DFT results

diffusion of Ti along the Σ11 (113)[11̄0] symmetric tilt GB in fcc Ir; GGA-PBEsol (remark: the same calculation in r2SCAN missed its lab check); migration barrier of the pair of substitutional Ti and a vacancy on Ir sites (along [1-10]) 1.45 eV; migration barrier of the pair of substitutional Ti and a vacancy on Ir sites (along [33-2]) 2.64 eV